First-principles data

At the r2SCAN+D3(BJ) level, GaAl3B2As6 (P3m1) shows a formation energy per atom of -0.2 eV atom⁻¹. According to RPA@r2SCAN, SrCaO2 (P4/mmm) has a formation energy per atom of -3.1 eV atom⁻¹.